Calculated properties

[HSE06] an N vacancy near the interface of Al2O3 on Al0.25Ga0.75N(0001), 6.1 Å into the Al0.25Ga0.75N from interface 2, the N face, (000-1), of Al0.25Ga0.75N against Al2O3, at a site bonded to 1 Al + 3 Ga (remark: one site in one model): smallest Ga-Ga interatomic distance across the vacant site (charge state +2) = 3.52 Å, maximum Hirshfeld spin moment on a single atom (Ga), charge state +2 = 0.16 μB